formula & symmetry & system & theory & remark & result \\
\hline
Li$_5$Sr$_2$Pd$_5$ & Pmmm & Be$_{i}$ & r²SCAN & with one Li atom pushed out of its site & excess volume of the cell with one added Be atom over the pristine cell 10.7 Å³ \\
Y$_2$ZnSi$_3$ & Fddd & - & r²SCAN & - & incompressibility 97 GPa \\
Hf4Bi3Te & Pmmn & - & r2SCAN+rVV10 & - & exfoliation energy normalised by in-plane area 31.0 meV/Å^2; exfoliation energy excluding the vdW contribution 9.53 meV/Å^2 \\
AgPS & Pnma & - & r²SCAN & - & r2SCAN electronic dielectric constant 9.09 \\
CuGeO3 & P-1 & - & r2SCAN+U+rVV10 & - & total magnetic moment per atom 0.0 μ_B/atom \\
(101) Ca$_{16}$FeSi$_7$O$_{32}$ surface & P1 & - & r²SCAN & - & surface energy 1.0 J/m^2 \\
Tm$_2$PbSe$_4$ & No. 62 & - & r2SCAN+rVV10 & - & heat of formation -1.7 eV/atom \\
ZnIn$_2$SnO$_6$ & R3 & - & HSE06 & - & cell volume per atom 12 Å³ per atom \\